DFT results

revTPSS predicts that trigonal Ta3Cu2Al3 in P3m1, No. 156 has an electronic density of states near the Fermi level (within about 0.2 eV) of 0.424 states/eV per atom. rMS-RPBEl predicts that rhombohedral Hf5Si in R32, No. 155 (on the lattice of Ti5Si) has an electronic density of states near the Fermi level (within about 0.2 eV) of 0.677 states/eV per atom. r2SCAN meta-GGA predicts that tetragonal SrHgIn2Ge in I4mm, No. 107 (-2.4% biaxial strain in the (110) plane) has an electronic density of states near the Fermi level (within about 0.2 eV) of 0.277 states/eV per atom, a strain energy of 5.703 meV per atom and a mean in-plane normal stress in the tension-positive convention of -1.647 GPa. HSE06 hybrid DFT predicts that cubic IrAgCuGa in F-43m, No. 216 (on the lattice of IrPdCuGa) has an electronic density of states near the Fermi level (within about 0.2 eV) of 0.287 states/eV per atom and an average Fermi velocity of 9.398 10⁵ m/s.